DFT results

Task: estimate the hybrid DFT (HSE06) result for the (110) surface of zircon-type holmium(III) phosphate (7.3 Å slab).
Answer: maximum local spin moment 3.936 Bohr magnetons

Q: What does PBEsol+SOC give for a neutral missing H atom (VH) in trigonal H2 S2 Sr1 [P-3m1, trigonal] (45-atom simulation cell) (remark: doubtful: differences from other cells or methods may come from unequal k-meshes, smearings or other settings)?
A: The maximum local spin moment is 0.442 Bohr magnetons.

Task: estimate the DFT (r2SCAN) result for tetragonal Mn1 Sn4 Te5 [I4, tetragonal] (remark: not the ground state).
Answer: maximum local spin moment 4.584 Bohr magnetons

Q: What does DFT (r2SCAN) give for the (010) surface of monoclinic iron(II) diphosphate [C2/m, monoclinic] (8.0 Å slab)?
A: The maximum local spin moment is 3.458 Bohr magnetons.

Q: What does DFT (r2SCAN) give for Sr2CuF6 [Cmce]?
A: The maximum local spin moment is 0.748 Bohr magnetons.

Task: estimate the DFT (r2SCAN) result for Cu-site Co (CoCu) in cubic Cu1 Pd3 [Pm-3m, cubic] (1 in every 8 substituted).
Answer: maximum local spin moment 2.229 Bohr magnetons

Q: What does N12-SX give for the (110) surface of orthorhombic Mg1 O3 V1 [Cmcm, orthorhombic] (14.0 Å slab)?
A: The maximum local spin moment is 0.965 Bohr magnetons.

Task: estimate the DFT (r2SCAN) result for monoclinic Ca4 Hg1 Mn1 O6 [C2/m, monoclinic].
Answer: maximum local spin moment 4.298 Bohr magnetons

Task: estimate the optPBE-vdW result for clinopyroxene CaMnSi2O6 (remark: not the ground state).
Answer: maximum local spin moment 4.487 Bohr magnetons

Task: estimate the DFT-PBEsol result for tetragonal Cs2 F5 Mo1 [P4/mmm, tetragonal].
Answer: maximum local spin moment 2.356 Bohr magnetons

Q: What does r2SCAN+rVV10 give for triclinic O8 Sn1 V3 [P1, triclinic]?
A: The maximum local spin moment is 0.977 Bohr magnetons.

Task: estimate the hybrid DFT (HSE06) result for the (100) surface of orthorhombic Ba1 Ni1 O5 Y2 [Immm, orthorhombic] (3.7 Å slab) (remark: not the ground state).
Answer: maximum local spin moment 1.686 Bohr magnetons

Q: What does HISS give for the (001) surface of monoclinic Cu1 O8 P2 Sr2 [C2/m, monoclinic] (12.6 Å slab) (remark: not the ground state)?
A: The maximum local spin moment is 0.796 Bohr magnetons.

Task: estimate the DFT (r2SCAN) result for the (11-20) surface of trigonal Br6 Cs1 Mn1 Y1 [P312, trigonal] (7.0 Å slab).
Answer: maximum local spin moment 4.474 Bohr magnetons

Q: What does r2SCAN+rVV10 give for neutral Cu at an interstitial site (Cu_i) in tetragonal I3 O1 W1 [P42/mnm, tetragonal] (40-atom simulation cell) (remark: doubtful)?
A: The maximum local spin moment is 0.603 Bohr magnetons.

Task: estimate the DFT-PBEsol result for the (010) surface of orthorhombic uranium diarsenide [Pnma, orthorhombic] (3.8 Å slab).
Answer: maximum local spin moment 0.000 Bohr magnetons